First-principles data

At the PET-OMat-S (machine-learned potential) level, orthorhombic GeSi₂ [Imma] (+0.5% uniaxial strain along [010]) shows an atomic volume of 21.5 A^3/atom.